Simulation summary

Strontium on the hafnium site neighboring fluorine on the oxygen site in monoclinic HfO2 (charge 0, spin 1/2, on the O site with 3 Hf at a mean 2.08 Å, about C1 symmetry, nucleus: Sr with 1 F at 2.30 Å and 6 O at 2.31 to 2.47 Å, part of the defect, 2.37 Å from the atom with the most spin) was studied in DFT-HSE06 (remark: this charge is never the stable one; the isotropic part lacks core polarization), where its principal HFCC A(⁸⁷Sr), smallest in magnitude equals -12.0 MHz, its ⁸⁷Sr A-tensor principal component (second largest in magnitude) equals -12.0 MHz and its largest-magnitude principal value of the ⁸⁷Sr hyperfine tensor equals -28.8 MHz.